Calculated properties

Measurements on Cr2O3 (R-3c) find an ordered moment of 2.8 μB (corundum, for Cr, neutron diffraction). When α-chromium sesquioxide is calculated with LAK, the maximum spin magnetic moment on a single atom is 2.768 Bohr magnetons.